DFT results

r²SCAN on HSE06 geometries gives the scandium-nitrogen pair (Sc_Ga–Nᵢ) in gallium nitride (charge +1, spin 1, about Cs symmetry, nucleus: Ga with 4 N at 1.92 to 1.96 Å, 4.51 Å from the atom with the most spin, mean of 2 alike) a ⁶⁹Ga quadrupole coupling constant of -6.75 MHz and a spin-up minus spin-down electron count in the atom's Voronoi cell of 0.004 electrons. DD-PBE0 on HSE06 geometries predicts that the calcium-hafnium pair (Ca_Ga–Hf_Ga) in β-gallium oxide (charge +1, spin 1/2, on the Ga site with 6 O at a mean 2.00 Å and the Ga site with 6 O at a mean 2.00 Å, about C1 symmetry, nucleus: Ga with 6 O at 1.93 to 2.07 Å, 2.07 Å from the atom with the most spin) has a ⁶⁹Ga quadrupole coupling constant of 15.2 MHz and a spin-up minus spin-down electron count in the atom's Voronoi cell of -0.005 electrons.